Simulation summary

1. Zn<sub>2</sub>Si<sub>3</sub>O<sub>8</sub> (C2/m, No. 12), neutral oxygen vacancy (V<sub>O</sub>) (next to 3 Si and 1 Zn), relative to the pure elements, supercell of 39 atoms: hybrid DFT (HSE06) formation energy 6.17 eV
2. RbLiCdS<sub>2</sub> (I-4m2, No. 119), neutral lithium-on-cadmium antisite (Li<sub>Cd</sub>), relative to the pure elements, supercell of 25 atoms: r2SCAN+D3(BJ) formation energy 0.31 eV
3. Co<sub>3</sub>NiGe<sub>8</sub> (C2, No. 5), neutral germanium vacancy (V<sub>Ge</sub>) (site 2 of 4), relative to the pure elements, supercell of 36 atoms: DFT (LDA) (remark: doubtful: it includes the strain energy of another functional's geometry) formation energy 2.02 eV
4. ZrAu6Ag (C2/m), neutral Au vacancy (next to 2 Ag, 8 Au and 2 Zr), 32-atom cell, from the pure elements: r2SCAN+SOC (remark: doubtful: it includes the strain energy of another functional's geometry) formation energy 1.07 eV
5. InGaSb2 (C222), neutral Ga vacancy (site 2 of 2), 36-atom cell, from the pure elements: r2SCAN+rVV10 formation energy 0.45 eV
6. IrCoPbO<sub>6</sub> (P312, No. 149), neutral oxygen vacancy (V<sub>O</sub>), relative to the pure elements, supercell of 27 atoms: DFT (LDA) (remark: doubtful: it includes the strain energy of another functional's geometry) formation energy 3.15 eV
7. Ti6NbBi (Amm2), neutral Ti vacancy (site 3 of 4), 32-atom cell, from the pure elements: DFT (r2SCAN) formation energy 1.71 eV
8. ordered InAs<sub>0.4</sub>Sb<sub>0.6</sub> (C2/m, No. 12), neutral antimony-on-indium antisite (Sb<sub>In</sub>) (site 3 of 3), relative to the pure elements, supercell of 30 atoms: hybrid DFT (HSE06) (remark: doubtful: it includes the strain energy of another functional's geometry) formation energy 0.28 eV
9. Ta<sub>2</sub>W<sub>2</sub>MoN<sub>5</sub> (P-6m2, No. 187), neutral nitrogen vacancy (V<sub>N</sub>) (next to 3 Mo and 3 W), relative to the pure elements, supercell of 40 atoms: DFT (LDA) (remark: doubtful: it includes the strain energy of another functional's geometry) formation energy 1.64 eV
10. CsCdZn<sub>3</sub>As<sub>3</sub> (Pmm2, No. 25), neutral arsenic vacancy (V<sub>As</sub>) (next to 2 Cd and 6 Zn), relative to the pure elements, supercell of 32 atoms: optPBE-vdW (remark: doubtful: it includes the strain energy of another functional's geometry) formation energy 0.74 eV
11. Mg<sub>4</sub>Pt<sub>2</sub>Ag (R-3m, No. 166), neutral interstitial silver (Ag<sub>i</sub>), relative to the pure elements, supercell of 28 atoms: DFT-PBEsol formation energy -0.20 eV
12. ordered W<sub>0.4</sub>Mo<sub>0.6</sub>S<sub>1.2</sub>Se<sub>0.8</sub> (Cm, No. 8), neutral molybdenum vacancy (V<sub>Mo</sub>) (site 1 of 3), relative to the pure elements, supercell of 30 atoms: DFT-PBEsol (remark: doubtful: it includes the strain energy of another functional's geometry) formation energy 6.26 eV
13. ordered W<sub>0.5</sub>Mo<sub>1.5</sub>CuAl<sub>5</sub> (Cmmm, No. 65), neutral aluminum-on-molybdenum antisite (Al<sub>Mo</sub>) (next to 12 Al), relative to the pure elements, supercell of 32 atoms: PET-OMat-S (machine-learned potential) formation energy 1.64 eV
14. Bi3Se3O (P63/m), neutral Se vacancy, 28-atom cell, from the pure elements: DFT (LDA) (remark: doubtful: it includes the strain energy of another functional's geometry) formation energy 1.76 eV
15. ZrNiCuZn (F-43m), neutral Cu vacancy, 32-atom cell, from the pure elements: DFT (LDA) (remark: doubtful: it includes the strain energy of another functional's geometry) formation energy 0.58 eV
16. SrRh<sub>4</sub>Ga<sub>6</sub> (P-6m2, No. 187), neutral hydrogen interstitial defect (H<sub>i</sub>), relative to the pure elements, supercell of 33 atoms: MS-B86bl (remark: doubtful: it includes the strain energy of another functional's geometry) formation energy 0.20 eV
17. GeSi11C2 (Cm), neutral Si-on-C antisite (site 2 of 2), 28-atom cell, from the pure elements: DFT (LDA) (remark: doubtful: it includes the strain energy of another functional's geometry) formation energy -1.51 eV
18. VSiC<sub>2</sub> (P3m1, No. 156), neutral interstitial vanadium, relative to the pure elements, supercell of 48 atoms: DFT (r2SCAN) formation energy 0.97 eV
19. Y6AsSe5 (C2/m), neutral As-on-Se antisite (site 2 of 3), 36-atom cell, from the pure elements: DFT-PBEsol formation energy 0.29 eV
20. Sc<sub>2</sub>Ag<sub>3</sub> (I4/mmm, No. 139), neutral nitrogen interstitial defect (N<sub>i</sub>), supercell size: 25 atoms, chemical potential limit: Sc-rich: DFT (LDA) (remark: doubtful: it includes the strain energy of another functional's geometry) formation energy -2.77 eV
21. ZrNb<sub>3</sub>CN<sub>3</sub> (P3m1, No. 156), neutral carbon vacancy (V<sub>C</sub>), relative to the pure elements, supercell of 32 atoms: r2SCAN+D3(BJ) formation energy 1.66 eV
22. Ba<sub>3</sub>Ti<sub>2</sub>InO<sub>9</sub> (P-3m1, No. 164), neutral boron interstitial defect (B<sub>i</sub>), relative to the pure elements, supercell of 30 atoms: hybrid DFT (HSE06) (remark: doubtful: it includes the strain energy of another functional's geometry) formation energy -4.64 eV
23. InGa4P4As (R3m), neutral P-on-Ga antisite (site 4 of 4), 30-atom cell, from the pure elements: hybrid DFT (HSE06) formation energy 3.20 eV
24. ordered Ga<sub>0.625</sub>Al<sub>0.375</sub>As<sub>0.25</sub>Sb<sub>0.75</sub> (Pm, No. 6), neutral aluminum vacancy (V<sub>Al</sub>) (next to 2 As and 2 Sb), relative to the pure elements, supercell of 32 atoms: DFT (LDA) (remark: doubtful: it includes the strain energy of another functional's geometry) formation energy 2.85 eV